DFT results

Within PBEsol on HSE06 geometries, the V(B)-O(N) associate in cubic BN (charge +1, spin 3/2, about C3v symmetry, nucleus: B with 4 N at 1.53 to 1.57 Å, 1.53 Å from the atom with the most spin, mean of 6 alike) (remark: a state with opposed spins is lower; not HSE06's ground state) is found to have an isotropic ¹¹B hyperfine coupling a of -4.75 MHz, an axial ¹¹B hyperfine coupling b (A∥ = a + 2b) of 0.85 MHz, a quadrupole coupling eQVzz/h of ¹¹B of 0.28 MHz and a net spin on the atom (in its Voronoi cell) of 0.001 electrons.